Q: What does HSE06 give for Br8 K2 V3 (space group C2/m)?
A: The sizes of the largest moments within atomic spheres (V) is 2.59 μB.

Q: What does HSE06 give for Ag2 F8 Mn1 (space group P-3m1)?
A: The sizes of the largest moments within atomic spheres (Mn) is 2.52 μB and the sizes of the largest moments within atomic spheres (Ag) is 0.57 μB.

Task: estimate the HSE06 result for Co1 Cr4 Mg1 O8 (space group I-4m2).
Answer: sizes of the largest moments within atomic spheres (Co) 2.51 μB and sizes of the largest moments within atomic spheres (Cr) 2.47 μB

Task: estimate the HSE06 result for F6 Hg3 Pa1 Se2 (space group C2/m).
Answer: sizes of the largest moments within atomic spheres (Hg) 0.23 μB and sizes of the largest moments within atomic spheres (Se) 0.15 μB

Q: What does HSE06 give for Cl3 F1 Tl2 V1 (space group Immm)?
A: The sizes of the largest moments within atomic spheres (V) is 2.20 μB.

Task: estimate the HSE06 result for La2 Ni1 O6 Sn1 (space group R-3).
Answer: sizes of the largest moments within atomic spheres (Ni) 1.72 μB

Q: What does HSE06 give for Ag2 Ca1 Cu1 F6 (space group P21/c)?
A: The sizes of the largest moments within atomic spheres (Cu) is 0.83 μB.

Q: What does HSE06 give for Fe1 Mg14 Ni1 O16 (space group Pmmm)?
A: The sizes of the largest moments within atomic spheres (Fe) is 3.42 μB and the sizes of the largest moments within atomic spheres (Ni) is 1.67 μB.

Q: What does HSE06 give for Co2 O6 Pa1 Rb3 (space group C2/m)?
A: The sizes of the largest moments within atomic spheres (Co) is 2.66 μB.

Task: estimate the HSE06 result for Au1 Cl6 Hg1 K2 (space group C2/m).
Answer: sizes of the largest moments within atomic spheres (Au) 0.44 μB

Task: estimate the HSE06 result for Rh2O2F3 (space group C2/c).
Answer: sizes of the largest moments within atomic spheres (Rh) 0.24 μB and sizes of the largest moments within atomic spheres (O) 0.18 μB

Q: What does HSE06 give for Cr3 O8 Ra2 Y1 (space group P4/mmm)?
A: The sizes of the largest moments within atomic spheres (Cr) is 2.37 μB.

Task: estimate the HSE06 result for Ag5 Bi2 F12 (space group C2/m).
Answer: sizes of the largest moments within atomic spheres (Ag) 0.49 μB and sizes of the largest moments within atomic spheres (F) 0.11 μB

Q: What does HSE06 give for O4 Rh1 Zn2 (space group P4122)?
A: The sizes of the largest moments within atomic spheres (Rh) is 0.59 μB.

Q: What does HSE06 give for F5 Hg1 K2 (space group C2/c)?
A: The sizes of the largest moments within atomic spheres (Hg) is 0.36 μB and the sizes of the largest moments within atomic spheres (F) is 0.17 μB.

Q: What does HSE06 give for Br6 In2 Mg1 Mn1 (space group P-1)?
A: The sizes of the largest moments within atomic spheres (Mn) is 4.54 μB.

Task: estimate the HSE06 result for F1 Li1 Mn1 O4 S1 (space group P-1).
Answer: sizes of the largest moments within atomic spheres (Mn) 4.22 μB

Q: What does HSE06 give for F6 Fe1 (space group C2/c)?
A: The sizes of the largest moments within atomic spheres (Fe) is 3.18 μB and the sizes of the largest moments within atomic spheres (F) is 0.12 μB.

Task: estimate the HSE06 result for Ba2 Cu1 F14 Fe2 Zn1 (space group C2/c).
Answer: sizes of the largest moments within atomic spheres (Fe) 4.10 μB, sizes of the largest moments within atomic spheres (Cu) 0.82 μB and sizes of the largest moments within atomic spheres (F) 0.10 μB

Task: estimate the HSE06 result for CuCoF7 (space group Imma).
Answer: sizes of the largest moments within atomic spheres (Co) 2.32 μB, sizes of the largest moments within atomic spheres (Cu) 1.29 μB and sizes of the largest moments within atomic spheres (F) 0.13 μB

Task: estimate the HSE06 result for PbFeO(BO3) (space group Pnma).
Answer: sizes of the largest moments within atomic spheres (Fe) 4.00 μB

Q: What does HSE06 give for Cs1 F5 V1 (space group C2/c)?
A: The sizes of the largest moments within atomic spheres (V) is 0.77 μB.

Q: What does HSE06 give for Mo2 Nb1 S4 Se2 (space group R3m)?
A: The sizes of the largest moments within atomic spheres (Nb) is 0.51 μB.

Q: What does HSE06 give for La4 Li1 Mn3 O12 (space group P-1)?
A: The sizes of the largest moments within atomic spheres (Mn) is 3.13 μB.

Q: What does HSE06 give for Nd3 O8 Se2 Ti3 (space group P21/m) (remark: 4f moments left out)?
A: The sizes of the largest moments within atomic spheres (Ti) is 0.64 μB.

Task: estimate the HSE06 result for Ca1 Cr2 H1 K3 O8 (space group C2/m).
Answer: sizes of the largest moments within atomic spheres (Cr) 0.77 μB

Q: What does HSE06 give for Cu2 Ni1 P1 Se4 (space group P1)?
A: The sizes of the largest moments within atomic spheres (Ni) is 0.91 μB.

Q: What does HSE06 give for RbLiOs2O8 (space group C2/m)?
A: The sizes of the largest moments within atomic spheres (Os) is 0.30 μB and the sizes of the largest moments within atomic spheres (O) is 0.10 μB.

Q: What does HSE06 give for Ba1 Ir1 O4 Sr1 (space group I4mm)?
A: The sizes of the largest moments within atomic spheres (Ir) is 0.48 μB and the sizes of the largest moments within atomic spheres (O) is 0.16 μB.

Q: What does HSE06 give for Ce1 Cl3 Y1 (space group C2/m)?
A: The sizes of the largest moments within atomic spheres (Ce) is 1.00 μB.

Task: estimate the HSE06 result for CuCdBr4 (space group P21/c).
Answer: sizes of the largest moments within atomic spheres (Cu) 0.58 μB

Task: estimate the HSE06 result for K1 Mo5 O13 (space group P21).
Answer: sizes of the largest moments within atomic spheres (Mo) 0.95 μB